formula, case, theory, remark, result
(101)-oriented α-cristobalite SiO2 with a single-silanol surface concentration of 4.9 × 10¹⁴ cm⁻², "Zr atom (in C9H24N3O3Zr; bonded to 3 N, and to 2 O of the surface) of the adsorbed product of the step O-Zr(NEtMe)3* + O3 → O-Zr(NEtMe)2(NMeCHMe-OOOH)* (earlier: Zr(NEtMe)4 binds at O-H and loses NEtMe as HNEtMe), adsorption density 0.61 nm⁻²", HSE06 ΔSCF on r2SCAN+rVV10 geometries, not checked against measurements; the product may have lower forms; less sure for a transition metal in a compound, core-level Zr 3d5/2 binding-energy shift (relative to Zr bonded to 4 N in gaseous Zr(NEtMe)4) 0.86 eV
amorphous Ga-Zn oxide (Ga:Zn = 1:2), "O atom (bonded to 1 Ga and 2 Zn at 1.84 to 1.90 Å), defect-free, quenched sample 5", r2SCAN with semicore states, such values missed their lab check; a learned potential made the glass, nuclear quadrupole coupling constant C_Q of ¹⁷O 3.94 MHz